First-principles data

We ran r²SCAN on Sc4Rh2ZnGa (space group R-3m) and found that its unscreened Drude plasma energy is 4.51 eV, its lowest bulk plasmon energy is 13.50 eV, its plasmonic FOM (−Re ε/Im ε) at 633 nm is 0.07, its α$_{s}$ (opaque sample) is 43 %, its visible light transmittance of a 10 nm film is 52 % and its width of the hyperbolic region is 0.00 eV.

We ran HSE on Ca3UO6 (space group P21/c) and found that its theoretical minimum direct band gap is 4.10 eV, its theoretical E$_{gap}$ with SO coupling is 3.79 eV and its theoretical smallest direct gap including spin–orbit coupling (SOC) is 3.83 eV.

We ran r2SCAN+rVV10 on monoclinic Ag$_{5}$BiTe$_{6}$ (space group C2/m, no. 12) and found that its volume is 25.7 Å^3/atom.

When monoclinic Co$_{7}$NiP$_{4}$ (space group Pm, no. 6) is calculated with r²SCAN, the formation energy is -0.43 eV atom⁻¹.